We ran transition-state theory on HSE06-D3(BJ)//r²SCAN+rVV10 with a ωB97M-V cluster correction on the etch step (*O)SiF3 + COF2(g) → *OCOF + SiF4(g) (COF2 breaking the last Si-O back bond; once the site has reacted with 2 HF) on OH-terminated amorphous SiO2 (4.1 OH nm⁻²) (four-coordinate Si site, Si-F = 1.56/1.57/1.57 Å and Si-O = 1.60 Å in the initial state, 1.60 Å bond dissociates, 1.45 nm² periodic cell) (remark: r2SCAN+rVV10 missed its lab check on barriers; one patch of a glass that a learned potential made; one site of one small amorphous model; the surface is metastable, as it has a lower form) and found that its log10 of the reaction rate per free site in s⁻¹ from the gas phase at 1 Torr and 25 °C is -25.0, its log10 of the reaction rate per free site in s⁻¹ from the gas phase at 1 Torr and 250 °C is -14.2, its log10 of the reaction rate per free site in s⁻¹ from the gas phase at 1 Torr and 600 °C is -8.2, its log10(k/s⁻¹) for barrier crossing from the adsorbed state at 25 °C is -20.3, its log10(k/s⁻¹) for barrier crossing from the adsorbed state at 250 °C is -7.0 and its log10(k/s⁻¹) for barrier crossing from the adsorbed state at 600 °C is 0.1.
When hexagonal lanthanum monoiodide (LaI) (P6_3/mmc) (geometry optimized at the r²SCAN level) is calculated with r²SCAN + spin-orbit coupling (remark: the structure isn't fully relaxed; without dispersion, so weakly bound layers or chains may lie too far apart), the ballistic conductance per unit area across the (0001) plane is 0.106 ×10¹⁵ S/m², the ballistic conductance per unit area across the (10-10) plane is 0.250 ×10¹⁵ S/m², the ballistic conductance per unit area across the (11-20) plane is 0.255 ×10¹⁵ S/m² and the ballistic conductance per unit area across the (10-11) plane is 0.239 ×10¹⁵ S/m².
When dissolved Cu in hexagonal titanium (Ti) (P6_3/mmc) is calculated with optB86b-vdW on r²SCAN geometries (remark: the same calculation in r2SCAN missed its lab check on differences between solutes), the equilibrium activation energy for diffusion by the vacancy mechanism, relative to its most stable site is 2.93 eV.
We ran DD-PBE0 on HSE06 geometries on a Cu-on-Zr substitution (CuZr) in monoclinic zirconium(IV) oxide (charge +1, spin 1, about C1 symmetry, nucleus: O with 3 Zr at 2.04 to 2.19 Å, 2.85 Å from the atom with the most spin) (remark: a lower, rearranged state exists) and found that its isotropic hyperfine interaction with the oxygen-17 nucleus is -2.20 MHz, its anisotropic part b of the ¹⁷O hyperfine interaction (A∥ = a_iso + 2b) is -2.47 MHz, its ¹⁷O quadrupolar coupling constant CQ is 1.51 MHz and its N↑ − N↓ in the atom's Voronoi cell is 0.027 electrons.
We ran PBE0-D3(BJ)//ωB97X-D3(BJ) on the gas-phase ion-pair formation e⁻ + AlMe(NHtBu) → AlMe⁺ + NHtBu⁻ + e⁻ (remark: not checked against measurements) and found that its thermochemical threshold at 0 K is 9.79 eV.
We ran HSE06 on r²SCAN geometries on Mg on Zn's site at the intrinsic stacking fault on (111) in cubic zinc monoselenide (ZnSe) (F-43m) (charge state 0) (remark: not checked against measurements) and found that its ΔE_seg (site adjacent to the fault plane, nearest position, negative = segregation favored) is -0.022 eV.
When the reaction RuO4 → RuO3* + O* at a full inhibitor layer of isopropanol (bound by iPrOH → C3H7O* + ½ H2; 3.8 per nm²), less one molecule per cell, on Ru (0001), bare (slab cell with a surface area of 1.57 nm²) is calculated with r²SCAN+rVV10 (remark: an unconfirmed saddle), the Bader atomic charge of the O atom taking part in the reaction, at the transition state is -0.96 e.
When the band of the C-H stretch of CH3 bonded to N (the 2nd highest in wavenumber of 3 such; 3 modes per cell) at the reacting site after the step N-H* + SiMe2(NMe2)2 → N-SiMe(NMe2)2* + CH4 on (0001) surface of β-Si3N4 bearing 6.0 NH2 and 6.0 NH per square nanometer (A_cell = 1.5 nm²) is calculated with r²SCAN+rVV10 (remark: such values missed their lab check in r2SCAN+rVV10; the product may have lower forms), the intensity-weighted band centre (harmonic) is 2976 cm-1, the anharmonic frequency (Morse estimate) is 2846 cm-1 and the harmonic vibrational frequency upon H-to-D isotopic substitution is 2195 cm-1.
When an O atom (bonded to 2 In, 1 Ga and 1 Zn; 2.78 Å from the defect) at an O vacancy holding one H (charge +1; as H on metal; the missing O was bonded to 1 In, 1 Ga and 1 Zn; nearest metals Zn at 1.8 Å, In at 2.0 Å, Ga at 2.8 Å, Zn at 3.0 Å and Zn at 3.3 Å) in low-density a-InGaZnO4 (ρ = 5.24 g/cm³) is calculated with HSE06 on r²SCAN geometries (remark: such values missed their lab check; a learned potential made the glass; the structure isn't a minimum in HSE06), the ¹⁷O C_Q is 3.43 MHz.
We ran DFT-LDA on perovskite-type CaTiO3 co-doped on the Ti sublattice with 1 Sc and 1 Ta per 8 formula units (stress-free P1 cell, most stable ordering found, pseudocubic frame with a ≤ b ≤ c) (remark: not checked against measurements) and found that its unit cell parameter a is 3.786 Å, its b is 3.803 Å, its lattice parameter c is 3.805 Å, its volume per f.u. is 54.78 Å³, its mean metal–anion–metal bridging angle between octahedra is 151.4 ° and its greatest deviation of any interaxial angle from 90° is 1.5 °.
When rock-salt MgO with 1 Be for Mg in 16 formula units ((111) film at +1% biaxial strain, space group Cm, pseudocubic axes a ≤ b ≤ c, single domain at 0 K and fixed strain) is calculated with DFT-LDA (remark: the same calculation in r2SCAN+rVV10 missed its lab check; r2SCAN+rVV10 misses the rise in permittivity seen in real (Be,Mg)O films), the minimum eigenvalue of the total (electronic + ionic) dielectric tensor is 9.88, the intermediate principal static dielectric constant is 9.99 and the largest eigenvalue of the static dielectric tensor is 10.6.
We ran a collision-limit estimate on r²SCAN-D4//PBE0-D3(BJ) on the gas-phase reaction Pt(CO)3(SMe2) → Pt(CO)2(SMe2) + CO (remark: not checked against measurements) and found that its log10 of an upper bound on the high-pressure rate constant in s⁻¹ at 200 °C is 8.6, its log10 of an upper bound on the high-pressure rate constant in s⁻¹ at 300 °C is 10.1 and its log10 of an upper bound on the high-pressure rate constant in s⁻¹ at 400 °C is 11.2.
When Ti(CH3)2Cp2 adsorbed on Al-terminated Al3Ti(110) is calculated with RPBE//rev-vdW-DF2 (remark: the same calculation in rev-vdW-DF2 missed its lab check; some starts fell apart, so it may be short-lived), the E_ads (negative if bound) is 0.19 eV and the formation energy, ΔE_form, using solid Ti, CH4 gas and H2 gas as references is 13.51 eV.
When dicobalt hexacarbonyl tert-butylacetylene adsorbed on bare CoSi2(111), ending in a Si-Co-Si trilayer (0.91 intact molecules per nm²) is calculated with r²SCAN+rVV10 (remark: not checked against measurements), the adsorption energy E_ads (negative = exothermic) is -0.94 eV.
We ran B2GP-PLYP-D3(BJ)//ωB97X-D3(BJ) on the gas-phase electron-impact dissociative ionization SeOBr2 + e⁻ → Br⁺ + SeOBr + 2e⁻ (remark: not checked against measurements) and found that its thermochemical threshold at 0 K is 13.37 eV.
We ran ωB97X-D3(BJ) on gaseous RuH2(CO) (name: carbonyldihydridoruthenium) and found that its E_ZPE is 0.635 eV, its lowest harmonic wavenumber ν̃_min is 397 cm-1 and its highest ν_harm is 2248 cm-1.
When Ti impurity at the Sigma 11 (113) symmetric tilt boundary about [1-10] in fcc Al (A = 0.93 nm² per solute) is calculated with r2SCAN meta-GGA (remark: this method missed its lab check; may depend on the cell's size), the energy change on moving the solute from a substitutional site in bulk Al to the most stable segregation site is -0.08 eV.
When the gas-phase reaction MoI5 → MoI4 + I is calculated with a collision-limit estimate on PBE0-D3(BJ) (remark: not checked against measurements), the log10 of an upper bound on the high-pressure rate constant in s⁻¹ at 200 °C is 8.9, the log10 of an upper bound on the high-pressure rate constant in s⁻¹ at 300 °C is 10.1 and the log10 of an upper bound on the high-pressure rate constant in s⁻¹ at 400 °C is 11.0.
When an O atom (neighbours In at 2.12 Å (which has 6 O), In at 2.15 Å (4 O), In at 2.16 Å (5 O), In at 2.27 Å (6 O); 2.86 Å from the defect) at an O vacancy (charge +1; the missing O was bonded to 2 In and 1 Zn; nearest metals In at 2.0 Å, Zn at 2.1 Å, In at 2.2 Å, Ga at 3.5 Å and In at 3.5 Å) in amorphous mixed oxide of indium, gallium and zinc in the atomic proportions 4:2:3 is calculated with LAK on r²SCAN geometries (remark: not checked against measurements; a learned potential made the glass; it may ionize in a larger cell; this form is never the stable one in HSE06), the isotropic ¹⁷O hyperfine constant a_iso is -57.8 MHz, the ¹⁷O hyperfine tensor eigenvalue closest to zero is -51.2 MHz, the intermediate-magnitude ¹⁷O A-tensor principal component is -51.5 MHz and the largest-magnitude principal component of the oxygen-17 hyperfine interaction is -70.5 MHz.
We ran r²SCAN+rVV10//rev-vdW-DF2 on the CH2OH* fragmentation step giving CH2* + OH* on a NiSi(111) slab with an Ni/Si mixed termination (remark: the same calculation in rev-vdW-DF2 missed its lab check) and found that its intrinsic activation energy of the surface step, from the adsorbed reactant is 0.60 eV.
We ran r²SCAN ΔSCF on r²SCAN+rVV10 geometries on an O atom (in a molecule with no bond to the surface; bonded to C; accepting an H bond from O) of intact adsorbed HCOOH on Si(100)(2×1) with 0.5 ML OH and 0.5 ML H paired on each dimer, with OH confined to one side of the row (adsorbed at an areal density of 0.85/nm²) (remark: at best metastable, as a reacted form is lower; less sure, as electrons probably drifted into a level that the hole pulls down) and found that its O 1s core-level binding energy (CLBE, from the surface's pre-adsorption vacuum level, aligned to one measured peak) is 536.93 eV.
When the aqueous reaction Si(OH)2(OSiH3)(CH=CH2) + H3PO4 → Si(OH)2(CH=CH2)(OP(O)(OH)2) + SiH3(OH) (purely implicit solvation in pure water, undissociated molecules at 1 M) is calculated with DLPNO-CCSD(T)/CBS//B3LYP-D4 plus ωB97M-V/SMD solvation (remark: checked against only a few measurements), the ΔG of reaction (25 °C) is 10.6 kJ mol⁻¹.
When an O atom (bonded to 4 In; 2.80 Å from the defect) at interstitial H (charge -1; as H on metal; nearest metals In at 1.8 Å, In at 2.2 Å, In at 2.5 Å, In at 3.0 Å and In at 3.1 Å) in amorphous In-Ga oxide (In:Ga = 3:1) is calculated with LAK on r²SCAN geometries (remark: such values missed their lab check; a learned potential made the glass; usually not the lowest form at this charge), the ¹⁷O C_Q is 4.14 MHz.
We ran ωB97M-V/C-PCM//B3LYP-D4 on the aqueous cleavage of the Si-N bond of Si(SiH3)(NH2)2-NHSiH3 (a cluster model of silicon-rich nitride) by HF2⁻ (1 M etchant, 3 more waters treated explicitly, associative channel) (remark: this method missed its lab check) and found that its ΔGRC relative to isolated reactants (T = 25 °C) is 45.9 kJ mol⁻¹, its G_rel of the 1st TS (forming Si–F bond, 25 °C, zero at separated reactants) is 52.7 kJ mol⁻¹, its free energy of intermediate 1 (adduct) at 25 °C with respect to the separated reactants is -18.6 kJ mol⁻¹, its Gibbs energy at 25 °C of the second transition state, where the silicon–fluorine bond forms, referenced to infinitely separated reactants is 36.5 kJ mol⁻¹, its relative Gibbs energy of the adduct INT2 (25 °C, separated reactants as zero) is 11.2 kJ mol⁻¹ and its ΔG(TS3, H transfer) vs. separated reactants at 25 °C is 33.2 kJ mol⁻¹.